DD-RSH-CAM predicts that Sc on Zn's site in ZnTe in F-43m (remark: this method missed its lab check on levels) has a ZPL position for hole capture by a center of charge 0 of 1.98 eV, a relaxation energy for hole capture in charge state 0 of 0.18 eV, an avg. phonon energy (h⁺ capture at q = 0) of 21 meV, a lower bound on the Huang–Rhys factor S for hole capture in charge state 0 of 8.3, a classical energy barrier for hole capture by multiphonon emission at charge 0 of 4.54 eV and a peak emission energy E$_{em}$ for hole capture at charge 0 (if radiative) of 1.80 eV.